| Crystal | Space group | Functional | Remark | Formation energy [eV/atom] |
|---|---|---|---|---|
| tetragonal AlB4N5 | I-4m2 | DFT-PBEsol | - | -1.18 |
| tetragonal Ti3RePt2 | P4/mmm | OFR2 | - | -0.78 |
| hexagonal ScTiB4 | P6/mmm | r2SCAN+SOC | - | -1.02 |
| monoclinic Bi4TeSe5 | Cm | DFT (LDA) | - | -0.31 |
| tetragonal CdCuO2 | I-42d | DFT-PBEsol | - | -0.66 |
| In2Al4P3As3 | P3m1 | MACE-MPA-0 (machine-learned potential) | - | -0.42 |
| orthorhombic Hf2WSi6 | C222 | DFT-r2SCAN | - | -0.40 |
| rhombohedral Al7P2As3Sb2 | R3m | DFT-HSE06 | - | -0.51 |
| tetragonal AgCuIn | I4mm | DFT-r2SCAN | doubtful: it relaxed to a cell whose proportions differ from the given one's by over 8% | 0.05 |
| tetragonal MoSi2C3 | I-4m2 | DFT-PBEsol | - | 0.22 |
| tetragonal LaScIn | P4/nmm | vdW-DF-cx | doubtful: it includes the strain energy of another functional's geometry | -0.34 |
| tetragonal BaAu2Zn2 | I4/mmm | DFT-HSE06 | - | -0.49 |
| tetragonal NbAg4 | I4/m | DFT-PBEsol | - | 0.27 |
| cubic K2NaSb | F-43m | mBEEF | - | -0.47 |
| rhombohedral Ba2LaTaO6 | R-3 | SevenNet-0+D3(BJ) (machine-learned potential) | - | -3.22 |
| Hf3V3C2N4 | P3m1 | N12 | - | -1.08 |
| rhombohedral LuLaC2 | R-3m | r2SCAN+rVV10 | - | 0.03 |
| hexagonal Zr2Zn | P63/mmc | DFT-r2SCAN | - | -0.15 |
| orthorhombic RhB2 | Pmmn | PET-MAD-S 1.6 (machine-learned potential) | - | -0.18 |
| orthorhombic Tl4Au4Se2TeS | Imm2 | DFT-HSE06 | - | -0.27 |
| trigonal Ta3MoN2 | P3m1 | PET-OMat-S (machine-learned potential) | - | -0.67 |
| CdPbF6 | R-3 | SevenNet-0 (machine-learned potential) | doubtful: it relaxed to a cell whose proportions differ from the given one's by over 8% | -2.01 |
| triclinic Al3In2P4Sb | P1 | DFT-r2SCAN | - | -0.50 |
| stannite Cu2HgGeS4 | I-42m | GAM | - | -0.19 |
| orthorhombic CaMgPd2O6 | Amm2 | DFT-r2SCAN | - | -1.54 |
| TiTa2NbC4 | Pmm2 | optPBE-vdW | - | -0.78 |
| tetragonal MgLa4Al | P4/mmm | BEEF-vdW | - | -0.14 |
| Cs2KBr3 | P-3m1 | PET-MAD-S 1.6 (machine-learned potential) | - | -2.11 |
| Ba2LaNbO6 | C2/m | RPA@r2SCAN | - | -3.24 |
| cubic MgPd2Al | Fm-3m | WC | - | -0.84 |
| monoclinic Ti3NbPd8 | C2/m | DFT-PBEsol | - | -0.59 |
| tetragonal IrNiCu4 | P4/mmm | DFT-r2SCAN | - | 0.10 |